{"formula": "RbF3", "sg": "No. 19", "xc": "r²SCAN shifted to the HSE06 gap", "RI (long-wavelength limit)": 1.72, "high-frequency dielectric constant": 2.95, "RI at 589 nm": 1.80, "birefringence Δn at long wavelengths": 0.356, "optical anisotropy Δn (589 nm)": 0.422, "Abbe coefficient": 12}
{"formula": "WMo2Te2Se4", "sg": "P3m1", "xc": "r²SCAN shifted to the HSE06 gap+SOC", "RI (long-wavelength limit)": 3.69, "high-frequency dielectric constant": 13.6, "RI at 589 nm": 4.27, "birefringence Δn at long wavelengths": 0.836, "optical anisotropy Δn (589 nm)": 1.158, "lowest photon energy with direct absorption coefficient α_dir ≥ 1 μm⁻¹ [eV]": 1.26}
{"formula": "C10H14ClN5O4", "sg": "No. 11", "xc": "r²SCAN+rVV10 shifted to the HSE06 gap", "RI (long-wavelength limit)": 1.75, "high-frequency dielectric constant": 3.05, "RI at 589 nm": 1.80, "birefringence Δn at long wavelengths": 0.348, "optical anisotropy Δn (589 nm)": 0.411, "Abbe coefficient": 18}
{"formula": "Cs2RbKI4", "sg": "No. 10", "xc": "r²SCAN shifted to the HSE06 gap+SOC", "RI (long-wavelength limit)": 1.71, "high-frequency dielectric constant": 2.92, "RI at 589 nm": 1.75, "birefringence Δn at long wavelengths": 0.004, "optical anisotropy Δn (589 nm)": 0.004, "Abbe coefficient": 26}
{"formula": "C16H14IN5", "sg": "No. 4", "xc": "r²SCAN+rVV10 shifted to the HSE06 gap", "RI (long-wavelength limit)": 1.77, "high-frequency dielectric constant": 3.14, "RI at 589 nm": 1.81, "birefringence Δn at long wavelengths": 0.172, "optical anisotropy Δn (589 nm)": 0.192, "Abbe coefficient": 27}
{"formula": "beta-WSi2", "measured": "WSi2 (C11b, I4/mmm): refractive index = 1.073 (single crystal, at 193.7 nm, along c, reflectivity and ellipsometry)", "xc": "r²SCAN shifted to the HSE06 gap", "RI (long-wavelength limit)": 4.89, "high-frequency dielectric constant": 23.9, "RI at 589 nm": 5.88, "birefringence Δn at long wavelengths": 0.067, "optical anisotropy Δn (589 nm)": 0.834, "lowest photon energy with direct absorption coefficient α_dir ≥ 1 μm⁻¹ [eV]": 1.23}
{"formula": "C14N4Cl4F6", "sg": "No. 2", "xc": "r²SCAN+rVV10 shifted to the HSE06 gap", "RI (long-wavelength limit)": 1.93, "high-frequency dielectric constant": 3.73, "RI at 589 nm": 2.08, "birefringence Δn at long wavelengths": 0.664, "optical anisotropy Δn (589 nm)": 0.899, "Abbe coefficient": 6.1}
{"formula": "Cs2HgF6", "sg": "P63mc", "xc": "r²SCAN shifted to the HSE06 gap", "RI (long-wavelength limit)": 1.74, "high-frequency dielectric constant": 3.03, "RI at 589 nm": 1.83, "birefringence Δn at long wavelengths": 0.031, "optical anisotropy Δn (589 nm)": 0.049, "lowest photon energy with direct absorption coefficient α_dir ≥ 1 μm⁻¹ [eV]": 2.66}
{"formula": "HgPdF5", "sg": "No. 15", "xc": "r²SCAN shifted to the HSE06 gap", "RI (long-wavelength limit)": 2.06, "high-frequency dielectric constant": 4.25, "RI at 589 nm": 2.35, "birefringence Δn at long wavelengths": 0.497, "optical anisotropy Δn (589 nm)": 0.984, "lowest photon energy with direct absorption coefficient α_dir ≥ 1 μm⁻¹ [eV]": 2.39}
{"formula": "In3PS3", "sg": "No. 31", "xc": "r²SCAN+rVV10 shifted to the HSE06 gap", "RI (long-wavelength limit)": 2.50, "high-frequency dielectric constant": 6.23, "RI at 589 nm": 2.73, "birefringence Δn at long wavelengths": 0.050, "optical anisotropy Δn (589 nm)": 0.016, "lowest photon energy with direct absorption coefficient α_dir ≥ 1 μm⁻¹ [eV]": 2.15}
{"formula": "Pr2Nb2O7Cl2", "sg": "No. 12", "xc": "r²SCAN shifted to the HSE06 gap", "RI (long-wavelength limit)": 2.14, "high-frequency dielectric constant": 4.59, "RI at 589 nm": 2.20, "birefringence Δn at long wavelengths": 0.047, "optical anisotropy Δn (589 nm)": 0.061, "Abbe coefficient": 27}
{"formula": "MgSb2O6", "sg": "P42/mnm", "measured": "refractive index = 1.885 (bystromite, at 589 nm)", "xc": "r²SCAN shifted to the HSE06 gap", "RI (long-wavelength limit)": 1.89, "high-frequency dielectric constant": 3.58, "RI at 589 nm": 1.92, "birefringence Δn at long wavelengths": 0.081, "optical anisotropy Δn (589 nm)": 0.080, "Abbe coefficient": 37}